Simulation summary

Crystal & Space group & System & Theory & Remark & Result \\
\hline
180° wall between polar domains on the (10-10) plane of wurtzite BeO & - & zigzag 180° wall with IDB* atomic structure, -4% biaxial strain ⊥ P$_{s}$ & HSE06 on r2SCAN+rVV10 geometries & not checked against measurements; small changes of the gap are unreliable & calculated band gap (of a single domain, on the supercell's k-mesh) 10.14 eV; calculated band gap (with the walls, on the supercell's k-mesh) 10.18 eV; valence band edge relative to a single domain's -0.04 eV; conduction band edge relative to a single domain's 0.00 eV \\
BaCu6As2 & P4/mmm & r2SCAN structure & r2SCAN + Boltzmann transport with a constant mean free path & this method missed its lab check & ordinary weak-field Hall coefficient at 295 K (negative if electron-like) (field along a) 5.95 ×10⁻¹⁰ m³/C; ordinary weak-field Hall coefficient at 295 K (negative if electron-like) (field along c) -1.91 ×10⁻¹⁰ m³/C; ordinary weak-field Hall coefficient at 295 K (negative if electron-like) (averaged over directions) 3.33 ×10⁻¹⁰ m³/C \\
surface step TiHCl$_{3}$* + H* → TiCl$_{3}$* + H$_{2}$* on γ-TiAl(110) terminated by Al & - & - & optB88-vdW//rev-vdW-DF2 & the same calculation in rev-vdW-DF2 missed its lab check; the saddle is only one stage's, and another may be higher; DFT didn't follow the whole path & activation barrier from the separately adsorbed reactants 1.47 eV \\
the gas-phase dissociative ionization e⁻ + HfF2(NMe2) → HfF2⁺ + NMe2 + 2 e⁻ & - & - & r2SCAN-D4//ωB97X-D3(BJ) & not checked against measurements & thermochemical threshold energy at 0 K 11.52 eV \\
α-cristobalite SiO$_{2}$(101) surface with 4.9 single silanol groups per nm² & - & Cl atom (in CHCl3MoO2; bonded to Mo; Cl-Mo 2.29 Å; one of 2 alike) of the adsorbed product of the step O-MoCl4* + HCOOH → O-MoCl3(O2CH)* + HCl (earlier: MoCl5 binds at O-H and loses Cl as HCl), adsorbed at a surface density of 0.61 × 10¹⁴ per cm² & r2SCAN ΔSCF on r2SCAN+rVV10 geometries & its lab check passed, but had no case like this; the product may have lower forms & core-level Cl 2p3/2 binding energy (from the vacuum level of the adsorbate-free surface, calibrated to one measured line) 204.84 eV \\
TiSi$_{2}$ & Fddd, no. 70 & point defect $\mathrm{Ir_{Si}}$, axes labelled so that c > b > a & PBEsol + defect scattering theory & not checked against measurements & residual resistivity in the dilute limit (averaged over directions) 37.0 μΩ cm per at.% \\
hexagonal GaN & - & $\mathrm{F_{i}}$-$\mathrm{Va_{Ga}}$ associate, global-minimum configuration found for each charge state & DD-r2SCAN & not checked against measurements & transition level above valence band (-1/-2) 2.31 eV; pressure coefficient of the transition level's height above the valence band (-1/-2) 6 meV/GPa; pressure coefficient of the transition level's depth below the conduction band (-1/-2) 32 meV/GPa \\
gaseous HfH3⁺ & - & singlet, cation of: hafnium trihydride & ωB97X-D3(BJ) & - & Hf-H distance (center to ligand) 1.787 Å; H-Hf-H angle 104 degrees \\
the reaction Ti(NH3)CpCl2* → Ti(HCl)(NH2)CpCl* on N/Ti-terminated TiN(100) & - & - & r2SCAN+rVV10//rev-vdW-DF2 & this method puts whole depositions too far uphill; close to its periodic image, so may depend on the cell's size & reaction energy (each species adsorbed separately) 1.31 eV \\
the gas-phase dissociative ionization e⁻ + PN → P⁺ + N + 2 e⁻ & - & parent molecule: phosphorus mononitride & ωB97M-V//ωB97X-D3(BJ) & not checked against measurements & thermochemical threshold energy at 0 K 16.53 eV \\
wurtzite-structure AlN containing 16.7 at.% magnesium and 8.33 at.% tantalum relative to total cations & - & (0001)-oriented film at -3% epitaxial strain, biaxial, one Al$_{36}$Mg$_{8}$Ta$_{4}$N$_{48}$ special quasirandom structure, uniform switching through the hexagonal layered (h-BN-type) phase & HSE06 on r2SCAN+rVV10 geometries & - & calculated band gap (at the transition state) 1.59 eV \\
zb-AlN:Zr with Zr on 12.5% of cation sites and compensating cation vacancies on 4.17% & - & cell and ions relaxed to zero stress, single Al$_{40}$Zr$_{6}$N$_{48}$ SQS cell & r2SCAN & not checked against measurements & lattice constant a 4.440 Å \\
gas-phase dissociative electron attachment e⁻ + ZnMe(CH2SiMe3) → ZnMe + CH2SiMe3⁻ & - & - & ωB97M-V//ωB97X-D3(BJ) & not checked against measurements & thermochemical threshold energy at 0 K 2.34 eV \\
an isolated pair of neutral Be and I atoms & - & lowest electronic state found, head-on collision, by centre-of-mass energy & scalar-relativistic MP2 & not checked against measurements & distance of closest approach (at 1000 eV) 0.3782 Å; distance of closest approach (at 3000 eV) 0.2352 Å \\
single Si adatom on bare Si(100), with buckled dimers (p(2×2)) & - & - & r2SCAN+rVV10 & not checked against measurements & adsorption energy from the free atom (negative if bound) -4.242 eV \\
bare Cu(111) & - & reaction Si(nBu)(OH)3 → C4H11O3Si* + H* (by C-H scission; Si(nBu)(OH)3 = butyltrihydroxysilane), 0.88 nm² cell, gas at 10 Pa & transition-state theory on r2SCAN+rVV10 & this method missed its lab check on sticking probabilities; crowded by its periodic images; with estimated vibrations & log10 of the prefactor of the reaction from the adsorbed state in s⁻¹ (250 °C) 12.4; log10 of the rate constant of the reaction from the adsorbed state in s⁻¹ (250 °C) 0.2 \\